First-principles data

Calculations on rhombohedral LaAuO2 in R-3m (+0.5% biaxial strain parallel to (0001)) with TASK yield a calculated minimum direct band gap of 3.768 eV.

With hybrid DFT (HSE06), we obtain for orthorhombic ordered RhCd0.5Hg1.5 in Cmmm (remark: without LO-TO splitting) a highest-frequency Γ mode without LO–TO splitting of 162 cm-1.

Calculations on cubic CdAgRhH6 in F-43m with optB88-vdW yield a V/N of 9.3 Å³ per atom.

Calculations on tetragonal Mg5InAl in P4/mmm with r²SCAN+D3(BJ) yield an E_f of 0.04 eV atom⁻¹.